We ran WC on graţianite (Bi$_{2}$MnS$_{4}$) (alternating spin-up and spin-down (001) planes) and found that its maximum atom-resolved spin moment is 4.480 Bohr magnetons.